DFT results

At the rev-vdW-DF2 on r2SCAN+rVV10 geometries level, one Pt atom on free-standing monolayer h-BN with an isolated B vacancy, rim-substituted by 3 O atoms (remark: the same calculation in r2SCAN+rVV10 missed its lab check) shows an E_sheet + E_free atom − E_sheet+atom at the most stable site of 1.83 eV, a transition-state energy for penetration relative to the free atom of 0.27 eV, an energy at the most stable site relative to an adatom on the pristine sheet of -0.05 eV and an energy relative to an adatom on the pristine sheet at the transition state for passing through of 2.05 eV. According to RPBE on rescaled r2SCAN geometries, the Ta-O pair (Ta on Cu's site and interstitial O) in Cu (space group Fm-3m) (108-site supercell, 1.91 Å apart, sharing 4 host neighbours, O beside 5 Cu) (remark: not checked against measurements) has a binding energy (positive for attraction) of 1.043 eV. At the rev-vdW-DF2 on r2SCAN+rVV10 geometries level, single V atom on freestanding graphene with a H-terminated four-atom hole (one C and its three neighbours), one H on each of 6 rim atoms (remark: the same calculation in r2SCAN+rVV10 missed its lab check) shows an E_sheet + E_free atom − E_sheet+atom at the most stable site of 2.73 eV and an energy at the most stable site relative to an adatom on the pristine sheet of -1.46 eV. At the rev-vdW-DF2 on r2SCAN+rVV10 geometries level, one Ni atom on free-standing monolayer 1H-MoTe2 with two Te vacancies, one in each face and as close as they can be (remark: the same calculation in r2SCAN+rVV10 missed its lab check) shows an E_sheet + E_free atom − E_sheet+atom at the most stable site of 4.08 eV and a transition-state energy for penetration relative to the free atom of -3.30 eV. At the RPBE on r2SCAN+rVV10 geometries level, one Zr atom on a free-standing graphene membrane with a N-substituted one-ring nanopore (6 C atoms missing, 6 rim atoms replaced by N) (remark: the same calculation in r2SCAN+rVV10 missed its lab check) shows an E_sheet + E_free atom − E_sheet+atom at the most stable site of 7.59 eV and an energy at the most stable site relative to an adatom on the pristine sheet of -6.20 eV. According to r2SCAN+rVV10, one hafnium atom on free-standing graphene with a six-atom hole (one ring) whose 6 rim atoms each carry one hydrogen atom (remark: this method missed its lab check; a lower state that displaces an atom of the sheet isn't counted) has an E_sheet + E_free atom − E_sheet+atom at the most stable site of 2.24 eV, an energy change on moving one Hf atom from the bulk to its most stable site of 4.45 eV and an energy at the most stable site relative to an adatom on the pristine sheet of -0.60 eV. At the rev-vdW-DF2 on r2SCAN+rVV10 geometries level, single Sr atom on suspended graphene with one C vacancy and N substituted at all 3 rim sites (remark: the same calculation in r2SCAN+rVV10 missed its lab check) shows an E_sheet + E_free atom − E_sheet+atom at the most stable site of 4.44 eV, a transition-state energy for penetration relative to the free atom of 2.18 eV, an energy at the most stable site relative to an adatom on the pristine sheet of -3.51 eV and an energy relative to an adatom on the pristine sheet at the transition state for passing through of 3.12 eV. At the RPBE on r2SCAN+rVV10 geometries level, Ir single atom on pristine 1T-phase TiS2 monolayer, free-standing (remark: the same calculation in r2SCAN+rVV10 missed its lab check) shows an E_sheet + E_free atom − E_sheet+atom at the most stable site of 4.89 eV and a transition-state energy for penetration relative to the free atom of -3.45 eV. According to r²SCAN, the Cu-N pair (Cu on Al's site and interstitial N) in Al (space group Fm-3m) (108-site supercell) (remark: not checked against measurements; may not be converged with the k-mesh) has an Eb of the most stable configuration found (Eb > 0 for attraction) of 0.023 eV. According to HSE06+rVV10 on r2SCAN+rVV10 geometries, Au single atom on pristine 1T-phase ZrS2 monolayer, free-standing (remark: the same calculation in r2SCAN+rVV10 missed its lab check; may not be converged) has an E_sheet + E_free atom − E_sheet+atom at the most stable site of 1.37 eV and a transition-state energy for penetration relative to the free atom of 0.71 eV. At the RPBE on r2SCAN+rVV10 geometries level, single Sn atom on free-standing graphene with a C monovacancy (remark: the same calculation in r2SCAN+rVV10 missed its lab check) shows an E_sheet + E_free atom − E_sheet+atom at the most stable site of 3.97 eV, a transition-state energy for penetration relative to the free atom of 0.83 eV, an energy at the most stable site relative to an adatom on the pristine sheet of -4.00 eV and an energy relative to an adatom on the pristine sheet at the transition state for passing through of 0.80 eV. At the r²SCAN level, the Al_Ru-H_i pair in hexagonal Ru (space group P63/mmc, #194) (96-site cell, d_pair = 3.28 Å, 3 host neighbors in common, CN(H–Ru) = 6) (remark: not checked against measurements) shows a binding energy (positive for attraction) of 0.063 eV.